* amorphous SiO2 with 4.1 OH groups per square nanometer, reaction O-H* + (O)2Al(OiPr)* → (O)3Al* + iPrOH (later ligand exchange; following O-H* + AlMe2(OiPr) → O-AlMe(OiPr)* + CH4 and then O-H* + O-AlMe(OiPr)* → (O)2Al(OiPr)* + CH4; the grafted Al is bonded to two O, one OH and one Si of the surface), A = 1.45 nm² per surface cell: r2SCAN+rVV10 (remark: one patch of a glass that a learned potential made) zero-point correction to the activation barrier -0.10 eV, zero-point correction to the reaction energy (to the separated products) -0.05 eV
* clean Ge(001)-(2×1), reaction C2H4(g) → C2H4* (addition to dangling bonds; one C atom bonds to each site) at neighbouring atoms of two dimers in one row (bare Ge and bare Ge), A = 2.56 nm² per surface cell: r2SCAN+rVV10 zero-point correction to the activation barrier (from the adsorbed state) -0.02 eV, zero-point correction to the transition-state energy (relative to the separated reactants) 0.04 eV, zero-point correction to the adsorption energy before reaction 0.06 eV, zero-point correction to the reaction energy (from the separated reactants to the product) 0.09 eV